DFT results

[PBEsol] Zn3TeS2 (I212121), +3% biaxial strain in the (001) plane: E(ε) − E(0) = 11.77 meV atom⁻¹, average in-plane stress (σxx + σyy)/2 (tensile > 0) = 3.076 GPa
[HSE06] RhSrSi6 (P4/mmm), on the lattice of SrRhAl6 (remark: doubtful: a control may not isolate what it is meant to, or may not be quite as described): DOS within ~0.2 eV of EF = 0.192 states/eV per atom
[HISS] WHfV2S8 (Pmm2), on the lattice of V2TiWS8: magnetic moment per atom = 0.17 μB per atom
[optPBE-vdW] Mo2Ta2CN (Pm): cell volume per atom = 13.3 Å^3/atom